Computed values

## an O vacancy holding one H in amorphous InGaZnO4 of low density (5.24 g/cm³), charge 0, with H bonded to Ga at 1.65 Å, Zn at 1.75 Å, and 2.80 Å from the nearest O
DFT (r2SCAN) results
remark: a learned potential made the glass
Bader charge of the hydrogen atom: -0.45 e

## a-In-Zn-O (In:Zn = 1:5) containing an H_i defect, 0 charge state, H–Zn bond lengths 1.67 Å and 1.73 Å, shortest H···O distance 2.18 Å
DFT (r2SCAN) results
remark: a learned potential made the glass
Bader charge of the hydrogen atom: -0.19 e

## interstitial H in amorphous In-Ga-Zn oxide (In:Ga:Zn = 1:2:1), charge 0, with H bonded to Zn at 1.78 Å, and 2.42 Å from the nearest O
DFT (r2SCAN) results
remark: a learned potential made the glass
Bader charge of the hydrogen atom: -0.07 e

## single hydrogen atom at an oxygen vacancy site in amorphous In-Ga-Zn oxide, cation ratio In:Ga:Zn = 3:1:2, 0 charge state, H coordinated to one Zn (1.74 Å) and two In (1.87, 2.37 Å), nearest O 2.60 Å from H
DFT (r2SCAN) results
remark: a learned potential made the glass
Bader charge of the hydrogen atom: -0.48 e

## single hydrogen atom at an oxygen vacancy site in amorphous In-Ga-Zn oxide, cation ratio In:Ga:Zn = 5:1:3, 0 charge state, H–Zn bond lengths 1.62 Å and 1.68 Å, shortest H···O distance 2.51 Å
DFT (r2SCAN) results
remark: a learned potential made the glass
Bader charge of the hydrogen atom: -0.44 e

## an O vacancy holding one H in amorphous In-Zn oxide (In:Zn = 1:2), charge 0, with H bonded to Zn at 1.64 Å, Zn at 1.69 Å, and 2.66 Å from the nearest O
DFT (r2SCAN) results
remark: a learned potential made the glass
Bader charge of the hydrogen atom: -0.43 e

## trigonal N1 V2 [P3̄1m, no. 162], H at an interstitial site (Hᵢ), lowest-energy site, H coordinated by 6 V and 2 N
DFT (r2SCAN) results
net Bader charge of hydrogen: -0.64 e
V_Bader(H): 4.6 Å³

## cubic Ni [Fm3̄m, no. 225], H–vacancy complex, FM, H coordinated by 5 Ni
RPBE results
net Bader charge of hydrogen: -0.19 e
V_Bader(H): 3.6 Å³
μ(H): 0.00 Bohr magnetons
change in total magnetic moment relative to the perfect crystal: -1.2 Bohr magnetons